With r²SCAN+rVV10, we obtain for the band of the N-H stretch of hydrogen-bonded NH2 bonded to Al (3 modes per cell) on AlN(0001), with NH2 on three in four of the top Al atoms and NH3 on the rest (1.0 nm² cell) (remark: the slab has an unscreened polarization field) a d_avg of the bonds involved in the stretching mode of 1.020 angstrom, a longitudinal Cartesian force constant between the bonded atoms of 37.9 eV/Å² and a dHB(H···N) of 2.08 angstrom.
Calculations on the band of the antisymmetric Si-H stretch of SiH3 bonded to Ge (2 modes per cell) at the reacting site after the step SiH3Cl(g) → SiH3* + Cl* (at the two atoms of one dimer (bare Ge and bare Ge)) on otherwise H-covered Si(001)-2×1 (2.4 nm² cell) with rev-vdW-DF2 (remark: the product may have lower forms) yield a d_avg of the bonds involved in the stretching mode of 1.495 angstrom.